DFT results

strained cells' levels (r2SCAN, without spin-orbit coupling) predicts that stannite CuZn2InS4 in I-42m has an electrons' deformation potential of 5.6 eV. HSE06 gives CaMgF4 in Cmc21 a calculated band gap of 9.2 eV. r2SCAN predicts that the CaGe3Se4(11-20) surface in R3m has an ionization energy of 4.8 eV. r2SCANh predicts that SrMo3O10 in P21/c has a formation energy of -2.3 eV/atom. r2SCAN gives the Nb4NiGe(332) surface in P4/mcc (no spin) a work function of 4.2 eV. r2SCAN predicts that ScTiGe4 in Amm2 has a net magnetic moment of 0.0 μB/atom. r2SCAN predicts that the Mg2PtGa(0001) surface in P63/mmc has a surface energy of 0.9 J/m2. r2SCAN gives Ba2U2O7 in Imma (remark: the magnetic order is undecided) a largest atomic moment of 0.89 μB, a magnetisation of 0.00 T and a lead of parallel spins over the best other order of -3 meV per magnetic atom.